Calculated properties

SevenNet-0 (machine-learned potential) gives Sc2OSSe (P63mc) an elastic constant C44 of 28.82 GPa.
DFT (r2SCAN) predicts that LaScO3 (P21/m) (remark: doubtful) has a hole mass (harmonic mean over directions) of 2.374 m_e.
DFT-PBEsol predicts that substitutional P on the C site in Ga2CO (P3m1) (1 in 9) has a lattice constant a of 3.363 Å, a lattice constant c of 5.263 Å, a mean distance from the doped site to its 4 nearest neighbours of 2.299 Å and a change in volume per atom of 4.542 %.
AM05 predicts that a slab cut parallel to the (11-20) plane of CdHgTe2 (about 7 Å thick ({110} on the underlying cubic axes), with S for the outermost Te) has an electron affinity of 4.76 eV.
SCAN predicts that C substituting for N in WC-type VN (P-6m2) (25% C) (remark: doubtful) has a density of states within about 0.4 eV of the Fermi level of 0.455 states/eV per atom.
r2SCAN+rVV10 gives ScCu3In2O6 (C2/m) a mean electron mass of 0.62 m_e.
DFT-PBEsol gives the neutral Si vacancy (site 3 of 4) in GeSi2 (C2/m) (72-atom cell) (remark: doubtful) a net spin moment of the cell of 0.187 μB and a largest spin moment on one atom of 0.023 μB.
DFT-PBE predicts that Ti2SiGe (P21/m) has a density of states within about 0.4 eV of the Fermi level of 0.450 states/eV per atom.
DFT-PBE gives the neutral O vacancy in delafossite AgInO2 (28-atom cell, from the pure elements) a defect formation energy of 2.87 eV.
DFT-PBE predicts that In2GaAs2Sb (Cm) has a lattice constant a of 7.597 Å, a lattice constant b of 13.07 Å and a lattice constant c of 4.384 Å.
DFT-PBEsol gives a (100)-oriented surface of PdNiGe2 (Pmn21) (7.0 Å film) a work function of 4.60 eV.
DFT-PBE gives substitutional C on the B site in AlB2-type ZrB2 (1 in 16) a substitution energy of 1.86 eV.